{"formula": "glassy Mo58N33Ti9", "xc": "r²SCAN", "remark": "a learned potential made the glass; some cells are partly ordered", "harmonic specific heat at 500 K [J/(g K)]": 0.358, "harmonic specific heat at 600 K [J/(g K)]": 0.366}